Simulation summary

At the DD-PBE0 on HSE06 geometries level, substitutional Mg on the Ga site paired with substitutional Mg on the Ga site in beta-Ga2O3 (charge +1, spin 3/2, on the Ga site with 6 O at a mean 2.00 Å and the Ga site with 6 O at a mean 2.00 Å, about C1 symmetry, nucleus: Ga with 4 O at 1.81 to 1.91 Å, 3.63 Å from the atom with the most spin) shows a ⁶⁹Ga quadrupole coupling constant of 32.3 MHz and an atomic spin population (Voronoi partitioning) of -0.005 electrons.
At the DD-PBE0 on HSE06 geometries level, substitutional Ge on the Ga site paired with an interstitial F atom in GaN (charge +1, spin 1/2, about C1 symmetry, nucleus: Ga with 4 N at 1.89 to 1.95 Å, 1.89 Å from the atom with the most spin) (remark: this charge is never the stable one) shows a ⁶⁹Ga quadrupole coupling constant of 18.0 MHz and an atomic spin population (Voronoi partitioning) of -0.003 electrons.